DFT results

compound; space group; functional; result
NiTiF8; P-421m; r2SCAN+rVV10; "volumetric mass density 3.76 g/cm3; signed distance to the hull of all other phases (positive above) 20 meV per atom; cohesion energy 4.30 eV atom⁻¹"
Li6CdGe3Te2Se4S4; P1, No. 1; r²SCAN; "volumetric mass density 3.73 g/cm3; signed distance to the hull of all other phases (positive above) 40 meV per atom; cohesion energy 3.30 eV atom⁻¹"
ScRhTe; P6_3mc, No. 186; r²SCAN; "volumetric mass density 7.43 g/cm3; signed distance to the hull of all other phases (positive above) 37 meV per atom; cohesion energy 5.08 eV atom⁻¹"
Sc4As3Se; P-3m1; r²SCAN; "volumetric mass density 4.82 g/cm3; signed distance to the hull of all other phases (positive above) 58 meV per atom; cohesion energy 5.05 eV atom⁻¹; electronic density of states at the Fermi level N(EF) 0.36 per eV per atom"
TlNi2S2; I4/mmm, No. 139; r²SCAN; "volumetric mass density 6.98 g/cm3; signed distance to the hull of all other phases (positive above) 58 meV per atom; cohesion energy 3.83 eV atom⁻¹; electronic density of states at the Fermi level N(EF) 0.76 per eV per atom"
SrCu2ThS4; P2/m; r²SCAN; "volumetric mass density 5.05 g/cm3; signed distance to the hull of all other phases (positive above) 52 meV per atom; cohesion energy 4.95 eV atom⁻¹"
TaNbC; P-3m1; r²SCAN; "volumetric mass density 11.33 g/cm3; signed distance to the hull of all other phases (positive above) 5 meV per atom; cohesion energy 7.97 eV atom⁻¹; electronic density of states at the Fermi level N(EF) 0.23 per eV per atom"
LaVO4; I4_1/a, No. 88; r2SCAN+rVV10; "volumetric mass density 5.27 g/cm3; signed distance to the hull of all other phases (positive above) -164 meV per atom; cohesion energy 6.74 eV atom⁻¹"
Lu2Se3; C2/m; r2SCAN+D4; volumetric mass density 7.25 g/cm3
CsCuWTe4; I-4, No. 82; r²SCAN; "volumetric mass density 5.89 g/cm3; signed distance to the hull of all other phases (positive above) 22 meV per atom; cohesion energy 3.48 eV atom⁻¹"
ZnBeS2; Pca2_1, No. 29; r²SCAN; "volumetric mass density 3.42 g/cm3; signed distance to the hull of all other phases (positive above) 13 meV per atom; cohesion energy 3.88 eV atom⁻¹"
GdBi31O16Se32; P1; r2SCAN+rVV10; "volumetric mass density 8.07 g/cm3; signed distance to the hull of all other phases (positive above) 54 meV per atom; cohesion energy 3.49 eV atom⁻¹"
AlNbO4; I41md; r²SCAN; "volumetric mass density 4.93 g/cm3; signed distance to the hull of all other phases (positive above) 58 meV per atom; cohesion energy 6.60 eV atom⁻¹"
Ta3V4C5As3; P3m1; r²SCAN; "volumetric mass density 8.87 g/cm3; signed distance to the hull of all other phases (positive above) 53 meV per atom; cohesion energy 6.52 eV atom⁻¹; electronic density of states at the Fermi level N(EF) 0.39 per eV per atom"
Ta2CP; P63/mmc; r²SCAN; "volumetric mass density 12.48 g/cm3; signed distance to the hull of all other phases (positive above) 23 meV per atom; cohesion energy 7.56 eV atom⁻¹; electronic density of states at the Fermi level N(EF) 0.29 per eV per atom"
TlMg3In5Te12; I-4; r2SCAN+rVV10; "volumetric mass density 5.33 g/cm3; signed distance to the hull of all other phases (positive above) 33 meV per atom"